First-principles data

formula; space group; case; theory; result
SrAl2; Fd-3m; lattice fixed to that of BaAl2; r²SCAN; "average DOS within approximately ±0.2 eV of the Fermi level 0.483 states/eV per atom; VRH shear modulus G 32.48 GPa; polycrystalline Young's modulus (Hill) 74.30 GPa; stiffness matrix element C11 76.52 GPa; stiffness matrix element C12 13.90 GPa; stiffness matrix element C44 33.28 GPa"
HfSnSe10; -; ultrathin sheet; PBEsol; average DOS within approximately ±0.2 eV of the Fermi level 0.149 states/eV per atom
NaLaTa2O6; P4/mmm; under biaxial strain of +1% in the (110) plane; PBEsol; "average DOS within approximately ±0.2 eV of the Fermi level 0.279 states/eV per atom; ΔE vs. the undeformed cell 2.337 meV/atom; ⟨σ∥⟩ (tension positive) 3.043 GPa"
TiHfCN; R3m; +3.6% uniaxial strain along [1-100], other dimensions held; PBE; "average DOS within approximately ±0.2 eV of the Fermi level 0.324 states/eV per atom; average Fermi velocity 6.096 10⁵ m/s; ΔE vs. the undeformed cell 20.61 meV/atom; stress along the uniaxial loading direction (positive for tension) 15.82 GPa"